With DFT-PBE, we obtain for the (100) surface of Na3Ag2Cl5 (C2/m) (5.7 Å film) an ionization potential of 6.17 eV. With DFT-PBE, we obtain for the neutral fluorine interstitial in Zr$_3$Si$_3$N$_8$ (R3) (28 atoms per supercell) a net spin moment of the cell of 1 μB and a largest spin moment on one atom of 0.424 μB. With DFT-PBEsol, we obtain for CdSO4 (Cmcm, no. 63) a hole mass (harmonic mean over directions) of 3.133 m_e. Calculations on the (110) surface of Ag (Fm-3m) (17.6 Å film) with DFT-PBE yield a surface energy of 0.86 J/m2. In experiments on Ag (Fm-3m), the mean surface energy is 1.13 J/m² (solid-vapor interface). Calculations on a nanosheet of HfTaS2Te2 (P2/m) (layer number N = 1) with rVV10 yield a work function of 4.72 eV. With DFT-PBEsol, we obtain for Ga$_2$Se$_3$ (R$\bar{3}$c) a formation energy of -0.44 eV/atom. As measured, Ga2Se3 (phase not stated) has a formation enthalpy of -405.85 kJ/mol (298 K). With DFT-PBEsol, we obtain for a (010)-oriented orthorhombic NiTiSi surface (Pnma) (d$_{slab}$ = 7.3 Å) a work function of 4.52 eV. Calculations on antimony replacing sulfur (next to 3 Hf) in SnHfS$_2$Se$_2$ (P3m1) (1 out of 8) with r2SCAN+D3(BJ) yield a lattice constant a of 3.738 Å, a lattice constant c of 12.01 Å, a mean distance from the doped site to its 3 nearest neighbours of 2.882 Å and a change in volume per atom of 0.070 %.